Computed values

Within r²SCAN, a neutral vacancy on the vanadium sublattice (v_{V}) in a sheet of CdVI4 (36-atom cell) is found to have an IP of 5.65 eV.

A free-standing 2D crystal of BiSF in P3m1, No. 156 (2 layers) was studied in r²SCAN+D3(BJ) (remark: doubtful), where its IP equals 7.26 eV.

A free-standing 2D crystal of PbAt2 in P6_3mc, No. 186 (2 layers) was studied in HSE, where its IP equals 6.20 eV.

Within HSEsol, BiAuSr(1 1 0) surface in F-43m, No. 216 (12.5 Å film) (remark: doubtful: this k-mesh is coarse for a metal) is found to have an IP of 3.77 eV.